Simulation summary

Task: estimate the LAK on r²SCAN geometries result for an O atom (bonded to 2 Ga; 3.14 Å from the defect) at an O vacancy (charge 0; the missing O was bonded to 1 In and 2 Zn; nearest metals Zn at 1.6 Å, In at 1.6 Å, Zn at 1.9 Å, Ga at 3.4 Å and Ga at 3.6 Å) in amorphous phase of In-Ga-Zn-O with 1:2:1 cation stoichiometry (remark: such values missed their lab check; a learned potential made the glass).
Answer: quadrupole coupling C_Q of ¹⁷O 3.84 MHz

Q: What does r²SCAN+rVV10 give for one Kr atom in amorphous HfAl2O5 (at one cell's bottleneck, in a ring of 5 Al and 5 O atoms, centred 1.17 Å from the nearest atom of the undisturbed glass, closest contact Kr to Al 2.48 Å) (remark: a learned potential made the glass; bonds of the glass change; a lower path may be missing)?
A: The length of the hop over the barrier is 3.1 Å, the largest net move of an atom of the glass in the hop over the barrier is 1.7 Å, the barrier of that single hop from its shallower side (at coarser settings) is 1.22 eV and the barrier of that single hop from its deeper side (at coarser settings) is 1.82 eV.

Q: What does rev-vdW-DF2 give for SiH₃ on Si-terminated tetragonal MoSi₂(112) in the presence of preadsorbed fluorine (9.7 × 10¹⁴ atoms/cm²) (supercell area of 1.24 nm²) (remark: this method missed its lab check on clean surfaces; the surface itself rearranges; may include a further rebuilding of the surface)?
A: The formation energy (against SiH4(g) and H2(g)) is -0.11 eV and the change in adsorption energy from the clean surface (positive if weaker) is 0.67 eV.

Q: What does DFT (r2SCAN) give for a periodically ordered alloy containing 1 Y_Al per 4 Al lattice sites in aluminium nitride (AlN) (space group P6₃mc) (wurtzite-type, uncharged Al₃YN₄ cell in space group P3m1 with full (0001) monolayers of Y, [0001] tensile loading with all other stresses relaxed to zero) (remark: the cell distorts with no load, and only one orientation of that was followed; a plane has slipped, so the cell is no longer wurtzite)?
A: The transverse strain (perpendicular to the load and to [2-1-10], at 1% tensile strain) is -0.2 %, the transverse strain (perpendicular to the load and to [2-1-10], at 2.5% tensile strain) is -0.4 %, the transverse strain (perpendicular to the load and to [2-1-10], at 5% tensile strain) is -0.8 %, the transverse strain (perpendicular to the load and to [2-1-10], at 7.5% tensile strain) is -1.1 %, the transverse strain (perpendicular to the load and to [2-1-10], at 10% tensile strain) is -1.2 % and the transverse strain (perpendicular to the load and to [2-1-10], at 12.5% tensile strain) is -1.3 %.

Q: What does HSE06-D3//r²SCAN+rVV10 give for HBr/fluorinated rutile-GeO₂(110) (F_t 5.6 nm⁻², F_br 5.6 nm⁻²) (intact molecule, surface coverage 0.93 nm^-2) (remark: not checked against measurements; depends on the slab's thickness)?
A: The adsorption energy (negative if bound) is -0.29 eV.

Q: What does r²SCAN+rVV10 + harmonic transition-state theory on rescaled r²SCAN geometries and vibrations give for argon hopping between interstitial positions in AlCTi₂ (space group P6₃/mmc) (kick-out path with Ar replacing Al, parallel to [001], the direction of lowest diffusivity) (remark: not checked against measurements; one hop wasn't confirmed by a DFT saddle, so a barrier may be higher; a lower path may have been missed; most of the impurity would be trapped at vacancies, so a measured diffusivity would be lower)?
A: The log10 of the diffusivity in m²/s (100 °C) is -87.3, the log10 of the diffusivity in m²/s (400 °C) is -50.7, the log10 of the diffusivity in m²/s (800 °C) is -33.8, the activation energy of diffusion (Arrhenius slope at 400 °C) is 6.08 eV and the log10 of the diffusion prefactor D0 in m²/s (400 °C) is -5.2.

Q: What does DFT (r2SCAN) give for a phosphorus atom occupying a silicon lattice site adjacent to a phosphorus atom occupying a silicon lattice site in hafnon (hafnium(IV) silicate) (in the q = 0 charge state) (remark: such values missed their lab check)?
A: The initial-state O 1s binding-energy shift from the perfect crystal (one atom 1.4 Å from the defect's centre) is 0.52 eV, the initial-state O 1s binding-energy shift from the perfect crystal (one atom 1.6 Å from the defect's centre) is 0.64 eV, the initial-state O 1s binding-energy shift from the perfect crystal (one atom 2.1 Å from the defect's centre) is -1.80 eV, the initial-state O 1s binding-energy shift from the perfect crystal (one atom 2.4 Å from the defect's centre, the lower in value of 2 sorts there) is 0.90 eV, the initial-state O 1s binding-energy shift from the perfect crystal (one atom 2.4 Å from the defect's centre, the higher in value of 2 sorts there) is 1.05 eV and the initial-state O 1s binding-energy shift from the perfect crystal (one atom 2.7 Å from the defect's centre, the lower in value of 2 sorts there) is 0.47 eV.

Task: estimate the LAK on r²SCAN geometries result for an O atom (bonded to 2 In and 2 Zn; 3.60 Å from the defect) at interstitial H (charge -1; as H on metal; nearest metals Zn at 1.9 Å, In at 1.9 Å, Zn at 2.2 Å, Zn at 2.5 Å and Zn at 3.2 Å) in amorphous phase of In-Ga-Zn-O with 1:1:4 cation stoichiometry (remark: such values missed their lab check; a learned potential made the glass; usually not the lowest form at this charge; includes a lasting rearrangement of the glass).
Answer: quadrupole coupling C_Q of ¹⁷O -3.15 MHz

Task: estimate the harmonic transition-state theory on RPBE//rev-vdW-DF2 result for the reaction Ir(cod)(Cp)* → Ir(Cp)* + cod* on Ir(211) precovered with 7.7 NH per nm² (1.82 nm² cell, cod: 1,5-cyclooctadiene) (remark: an adsorbate's ring lies on the surface, and has nearly left its metal; DFT didn't follow the whole path; may be too fast, as any rise to the separated fragments isn't counted; the reactant is unbound in this method, so this means little).
Answer: log10 of the forward rate constant in s⁻¹ (200 °C) 13.0, log10 of the forward rate constant in s⁻¹ (300 °C) 13.1 and log10 of the forward rate constant in s⁻¹ (400 °C) 13.1

Q: What does hybrid DFT (HSE06) give for interstitial phosphorus in tellurium-I?
A: The distance from the P atom to its nearest neighbour, Te (charge +3) is 2.46 Å.

Q: What does r²SCAN+rVV10//rev-vdW-DF2 give for the reaction AlH(CH3)2* → Al(CH3)2* + H* on Al-terminated Al3Ti(110) precovered with 3.6 N(CH3)2 per nm² (1.4 nm² cell) (remark: the same calculation in rev-vdW-DF2 missed its lab check on clean surfaces' barriers; the layer rearranges into a higher form than its reference, and a lower one may exist; only an estimate, as no saddle converged; it binds differently on the clean surface; the top lies below the separated reactants or products)?
A: The energy of the transition state less that on the clean surface, both relative to the gas is -0.07 eV.

Task: estimate the ωB97X-D3(BJ) result for the product complex of the gas-phase protolysis Co(Me-amd)2 + HI → Co(Me-amd)I + HMe-amd (quartet; HMe-amd: N,N'-dimethylacetamidine, Me-amd: N,N'-dimethylacetamidinate).
Answer: Co-N distance (bond that the reaction breaks) 2.03 Å, Co-N Mayer bond order (bond that the reaction breaks) 0.53, H-I distance (bond that the reaction breaks) 2.52 Å, H-I Mayer bond order (bond that the reaction breaks) 0.16, Co-I distance (bond that the reaction forms) 2.57 Å and Co-I Mayer bond order (bond that the reaction forms) 0.76